{"formula": "Am(CN2)Cl", "sg": "P21/m", "xc": "DFT (r2SCAN)", "C-site V_zz [×10²¹ V/m²]": -4.07, "carbon electric field gradient (EFG) asymmetry parameter": 0.23, "Cl-site V_zz [×10²¹ V/m²]": 2.75, "chlorine electric field gradient (EFG) asymmetry parameter": 0.93, "absolute value of eQV_zz/h at the chlorine nucleus [MHz]": 5.43, "position of the highest-frequency peak in the chlorine NQR spectrum [MHz]": 3.08}
{"formula": "La3MnAlS7", "sg": "P63", "xc": "DFT (r2SCAN)", "La 5d electron count per atom (filled states)": 1.7, "La 4f electron count per atom (filled states)": 0.2, "centre of gravity of the occupied La 4f states with respect to the top of the valence band [eV]": -1.84, "Mn 3d electron count per atom (filled states)": 5.3, "centre of gravity of the occupied Mn 3d states with respect to the top of the valence band [eV]": -2.59, "Al 3p electron count per atom (filled states)": 1.6}